optB88-vdW gives Cu3CrLa2P4 [P-4m2, No. 115] a spin polarisation near the Fermi level of 2.28 % and a largest spin moment on one atom of 3.445 μB.

r2SCAN predicts that FeAgO4 [I-4] (+1.6% biaxial strain in the (100) plane) (remark: doubtful) has a spin polarisation near the Fermi level of 64.80 %.

mBEEF predicts that WCu7 [Fm-3m] (on the lattice of WRh7) has a spin polarisation near the Fermi level of 16.93 %.

r2SCAN predicts that Fe2Rh3Pt2Ni [Pmm2] (on the lattice of Fe2Co3Pt2Ni) has a spin polarisation near the Fermi level of -19.29 % and a largest spin moment on one atom of 3.103 μB.

GAM gives CsRbIrCl4Br2 [I-4m2] (+3.6% biaxial strain in the (001) plane, other dimensions held) a spin polarisation near the Fermi level of -93.18 %, a largest spin moment on one atom of 0.610 μB, an energy relative to the unstrained cell of 4.764 meV/atom and a mean in-plane stress, positive in tension of 0.860 GPa.

LDA gives Cu5In4Co [P3m1, No. 156] (in the CoAg4Cu5 lattice) (remark: doubtful) a spin polarisation near the Fermi level of -35.39 %.

r2SCAN+rVV10 predicts that MnCo2Al [Fm-3m] has a spin polarisation near the Fermi level of 22.51 % and a largest spin moment on one atom of 2.932 μB.

LDA predicts that VKCs2Br6 [Fm-3m, No. 225] (FM spin arrangement) has a spin polarisation near the Fermi level of 100 % and a largest spin moment on one atom of 1.910 μB.

SCAN+rVV10 predicts that Fe4EuCaSi4 [Cmmm, No. 65] ((010) biaxial strain, ε_∥ = -3%, ε_⊥ = 0) has a spin polarisation near the Fermi level of -11.00 % and a largest spin moment on one atom of 6.453 μB.

PBEsol gives TiTaCr2C4 [R-3m] (on the lattice of ZrTaCr2C4) a spin polarisation near the Fermi level of 47.42 %.

PBEsol gives Co7Rh [Fm-3m, No. 225] a spin polarisation near the Fermi level of -65.86 % and a largest spin moment on one atom of 1.873 μB.

MS0 predicts that SnFeY [P4/nmm, No. 129] (in the YFeGe lattice) has a spin polarisation near the Fermi level of -1.07 % and a largest spin moment on one atom of 2.300 μB.